{"compound": "Sc8In2Ga", "space_group": "Immm", "method": "r2SCAN meta-GGA", "volume [Å³/atom]": 23}
{"compound": "TaFe3B2", "space_group": "P6/mmm, No. 191", "method": "r2SCAN meta-GGA", "mean Bader charge (Ta) [e]": 1.46, "mean Bader charge (Fe) [e]": 0.02, "mean Bader charge (B) [e]": -0.76}
{"compound": "ZnCr2SnO6", "space_group": "R3, No. 146", "method": "r²SCAN+U", "magnetisation [T]": 0.67}
{"compound": "Ni2Rh2Ir", "space_group": "R-3m", "method": "r2SCAN meta-GGA", "nearest neighbours (Ni–Ni) [Å]": 2.45, "nearest neighbours (Ni–Rh) [Å]": 2.58, "nearest neighbours (Ir–Ir) [Å]": 2.65}
{"compound": "NaRuIrP2", "space_group": "I-4m2, No. 119", "method": "r2SCAN meta-GGA", "formation energy [eV/atom]": -0.7}
{"compound": "RbNiPuBr6", "space_group": "P-31c", "method": "r²SCAN+U", "formation energy [eV/atom]": -1.5}
{"compound": "TiMn2GaC2", "space_group": "P63/mmc, No. 194", "method": "r2SCAN meta-GGA", "plasma frequency [eV]": 3.10, "rms Fermi velocity [×10⁵ m/s]": 3.08, "resistivity times mean free path [×10⁻¹⁶ Ω m²]": 19.0, "lowest plasma frequency [eV]": 1.27, "highest plasma frequency [eV]": 3.68, "resistivity times mean free path along best axis [×10⁻¹⁶ Ω m²]": 14.3}
{"compound": "Ba2CuAg", "space_group": "R3m, No. 160", "method": "r²SCAN+rVV10", "remark": "metallic, and in good metals electrons carry most of the heat", "electronic thermal conductivity by Wiedemann Franz at 300 K (r2SCAN) [W/(m K)]": 25, "bulk over shear modulus": 2.43, "longitudinal sound speed [km/s]": 2.42, "transverse sound speed [km/s]": 1.25, "mean sound speed [km/s]": 1.40, "Debye temperature [K]": 124, "minimum lattice thermal conductivity [W/(m K)]": 0.24}
{"compound": "Sc6BiAs2S3", "space_group": "C2/m, No. 12", "method": "r2SCAN meta-GGA", "interband ε2 (0.5 eV)": 45, "interband ε2 (0.75 eV)": 12, "interband ε2 (1 eV)": 7.6, "interband ε2 (1.25 eV)": 6.0, "interband ε2 (1.5 eV)": 6.7, "interband ε2 (2 eV)": 8.5}
{"compound": "SrIn2F6", "space_group": "C2/c", "method": "r2SCAN meta-GGA", "electrons per atom (filled shells, In 5s)": 0.8, "band centre from the valence band top (filled shells, In 5s) [eV]": -3.63, "electrons per atom (filled shells, In 5p)": 0.8, "band centre from the valence band top (filled shells, In 5p) [eV]": -2.99, "electrons per atom (filled shells, F 2p)": 5.6, "band centre from the valence band top (filled shells, F 2p) [eV]": -3.41}
{"compound": "CsCdRhF6", "space_group": "Imma, No. 74", "method": "r²SCAN shifted to the HSE06 gap", "onset of direct absorption at 1 per μm [eV]": 3.58, "calculated onset above band gap [eV]": 0.22, "onset of direct absorption at 10 per μm [eV]": 3.89, "direct absorption at 589 nm [per μm]": 0.00, "efficiency of an ideal solar cell 0.5 μm thick by direct absorption [%]": 0.9}
{"compound": "Ba2La2MnW2O12", "space_group": "R-3m", "method": "r²SCAN+U", "density [g/cm³]": 7.49}
{"compound": "K3Sr3OsO8", "space_group": "R-3m, No. 166", "method": "r2SCAN meta-GGA", "formation energy [eV/atom]": -2.1}
{"compound": "Sc3IrIn2", "space_group": "Cmmm", "method": "r2SCAN meta-GGA", "electrons per atom (filled shells, In 5p)": 2.5, "band centre from the Fermi level (filled shells, In 5p) [eV]": -2.81}
{"compound": "KNaPuBr6", "space_group": "P-31c", "method": "r²SCAN+rVV10", "formation energy [eV/atom]": -1.7}
{"compound": "Ca2MnPaO6", "space_group": "P21/c, No. 14", "method": "r²SCAN+U", "hole mass (normal to the ab plane) [m_e]": 0.67, "hole mass (along b) [m_e]": 6.6, "hole mass (along a) [m_e]": 9.4}
{"compound": "RhZn5", "space_group": "Immm, No. 71", "method": "r2SCAN meta-GGA", "shear modulus [GPa]": 59.4, "Young's modulus [GPa]": 155, "Poisson ratio": 0.31, "density [g/cm³]": 8.77, "hydrostatic bulk modulus [GPa]": 135, "universal anisotropy index": 0.61}
{"compound": "Ba2InSn8", "space_group": "P-1", "method": "r2SCAN meta-GGA", "electrons per atom (filled shells, Ba 5p)": 6.0, "band centre from the Fermi level (filled shells, Ba 5p) [eV]": -14.04, "electrons per atom (filled shells, In 5s)": 1.3, "band centre from the Fermi level (filled shells, In 5s) [eV]": -5.23, "electrons per atom (filled shells, In 5p)": 2.0, "band centre from the Fermi level (filled shells, In 5p) [eV]": -3.32}
{"compound": "Sr3LuCrO6", "space_group": "R-3c, No. 167", "method": "r²SCAN+U", "formation energy [eV/atom]": -3.2}
{"compound": "Gd6RhCl10", "space_group": "P-1, No. 2", "system": "155Gd Mössbauer spectrum", "method": "r²SCAN+rVV10", "mean isomer shift against a source in SmPd3 [mm/s]": 0.54}
{"compound": "K2Au2P2Se6", "space_group": "C2/m, No. 12", "method": "r²SCAN+rVV10", "density [g/cm³]": 5.24}
{"compound": "YZr2Pb", "space_group": "Cmcm, No. 63", "method": "r2SCAN meta-GGA", "formation energy [eV/atom]": -0.4}
{"compound": "Ag2SbBr5", "space_group": "Cm", "method": "r²SCAN+rVV10", "electron effective mass [m_e]": 0.63}
{"compound": "TiMoIr6", "space_group": "P-6m2, No. 187", "method": "r2SCAN meta-GGA", "states at Fermi level with spin-orbit coupling [per eV per atom]": 0.43}